Calculated properties

When a slab model of the orthorhombic Pca21 Hf$_{0.5}$Zr$_{0.5}$O$_2$ (110) surface (free-standing, 8 cation layers) (polar axis c, Hf and Zr in alternate planes, with 4 H2O taken up on each face per 37 Å² cell) is calculated with one-shot HSE06 on r²SCAN+rVV10 orbitals and geometries (remark: not checked against measurements; some molecules are loosely bound and turn easily; sensitive to the arrangement of H; the k-mesh can miss a band edge), the E$_{vac}$ − E$_{CBM}$(bulk) averaged over both faces is 1.71 eV.

When a free-standing (110) film of 6 cation layers cut from tetragonal (P42/nmc) ZrO2 (indexed on a 3.6 × 3.6 × 5.2 Å cell, with 1 HF taken up on each face per 26 Å² cell) is calculated with r²SCAN+rVV10 (remark: not checked against measurements; it may have no barrier to the lower form; sensitive to the arrangement of H; only metastable; the k-mesh can miss a band edge), the E$_{vac}$ − E$_{CBM}$(bulk) averaged over both faces is 3.48 eV.

When a slab model of the orthorhombic Pbcn HfO$_2$ (111) surface (free-standing, 3 cation layers) (indexed on a 4.9 × 5.7 × 5.2 Å cell, bare) is calculated with one-shot HSE06 on r²SCAN+rVV10 orbitals and geometries (remark: not checked against measurements; it may have no barrier to the lower form; only metastable; the k-mesh can miss a band edge), the E$_{vac}$ − E$_{CBM}$(bulk) averaged over both faces is 1.99 eV.